DFT results

Compound, Space group, Functional, ε2 at 0.5 eV excluding the intraband (Drude) term, ε2 at 0.75 eV excluding the intraband (Drude) term, ε2 at 1 eV excluding the intraband (Drude) term, ε2 at 1.25 eV excluding the intraband (Drude) term, ε2 at 1.5 eV excluding the intraband (Drude) term, ε2 at 2 eV excluding the intraband (Drude) term
Zn2Au4Pd3, #12, r²SCAN, 66, 41, 33, 25, 20, 16
TiPd6Al2, C2/m, r²SCAN, 80, 56, 41, 31, 31, 26